DFT results

- CuSnBi (space group F-43m): r2SCAN meta-GGA lattice constant a 6.627 Å, density 8.930 g/cm³, mean distance to the nearest neighbour 2.869 Å, shortest distance from Cu to its first shell of neighbours 2.869 Å, longest distance from Cu to its first shell of neighbours 2.869 Å